CaNiAs in I4₁md / DFT-r2SCAN / states at the Fermi level: 0.47 per eV per atom
HfReSi in P-62m / DFT-r2SCAN / states at the Fermi level per eV per atom of its element (Hf 5d): 0.20 / states at the Fermi level per eV per atom of its element (Re 5d): 0.35 / states at the Fermi level per eV per atom of its element (Si 3p): 0.064
Ba10Bi4O3 in I4/mmm / r²SCAN+rVV10 / permittivity at 633 nm (ε1): 9.3 / permittivity at 633 nm (ε2): 3.5
Tl₃BaMn₂F₉ in P-3m1 / r²SCAN+U / mean Bader basin volume (Tl): 29.6 Å³ / mean Bader basin volume (Ba): 25.7 Å³ / mean Bader basin volume (Mn): 9.7 Å³ / mean Bader basin volume (F): 15.3 Å³